* GaInPAs (space group P2221): DFT (PBEsol) bulk elastic modulus 68 GPa